DFT results

ordered Cd0.25Zn0.75Te in P-43m, No. 215 / DFT (PBEsol) / volume 29 Å³ per atom
FLuSe in Cmcm, No. 63 / DFT (PBEsol) / volume 20 Å³ per atom
Co2In3Mn in Cmmm, No. 65 / hybrid DFT (HSE06) (remark: doubtful: the cell isn't fully relaxed) / volume 19 Å³ per atom
Mg2CaBN3 in P63/mmc / DFT (r2SCAN) / volume 14 Å³ per atom